cubic platinum monogermanide in P213, No. 198 was studied in LAK, where its density of states within about 0.2 eV of the Fermi energy equals 0.300 states/eV per atom.
Ag3Au3Sn2 in Pm was studied in DFT (PBEsol), where its density of states within about 0.2 eV of the Fermi energy equals 0.297 states/eV per atom.
Within DFT (PBE), trigonal PtNiAl3 in P3m1, No. 156 is found to have a density of states within about 0.2 eV of the Fermi energy of 0.215 states/eV per atom, a Drude plasma energy ħω_p averaged over directions of 5.290 eV, a basal-plane Drude plasma energy ħω_p of 5.698 eV, an ω_p ∥ c of 4.360 eV, a product of resistivity and electron mean free path, averaged over directions of 15.88 10⁻¹⁶ Ω m² and a (ρλ)_ab of 13.63 10⁻¹⁶ Ω m².
orthorhombic Pd2InSb in Pmma, No. 51 was studied in DFT (PBE), where its density of states within about 0.2 eV of the Fermi energy equals 0.458 states/eV per atom.
WReO6 in P4/mmm was studied in RPBE, where its density of states within about 0.2 eV of the Fermi energy equals 0.168 states/eV per atom.
Within DFT (PBEsol), monoclinic In3Al2N4Sb in Cm, No. 8 is found to have a density of states within about 0.2 eV of the Fermi energy of 0.146 states/eV per atom.
Pt4Ge3Si3 in P-6m2 (+2% uniaxial strain along [11-20]) was studied in DFT (PBEsol), where its density of states within about 0.2 eV of the Fermi energy equals 0.354 states/eV per atom.
tetragonal BFN in P4/mmm, No. 123 was studied in WC (remark: not the ground state), where its density of states within about 0.2 eV of the Fermi energy equals 0.260 states/eV per atom, its near-E_F spin polarization equals -44.62 % and its maximum local spin moment equals 3.420 Bohr magnetons.